First-principles data

[a study of an altermagnet's splitting in HSE06 (with r2SCAN+U's k-mesh correction)] orthorhombic sodium tetrafluoroferrate(III) (NaFeF4) (P2_12_12): average altermagnetic splitting ⟨ΔE⟩ from HSE06 = 0.028 eV